DFT results

Compound, Symmetry, Method, Remark, Alloy formation enthalpy from the P63/mmc parent compounds TiS and CoS [meV per atom]
TiCo5S6, #162, WC, doubtful: it includes the strain energy of another functional's geometry, 24.50
TiCoS2, P-31m, r²SCAN+rVV10, doubtful: the cell and its end members may not have kept one structure, -98.69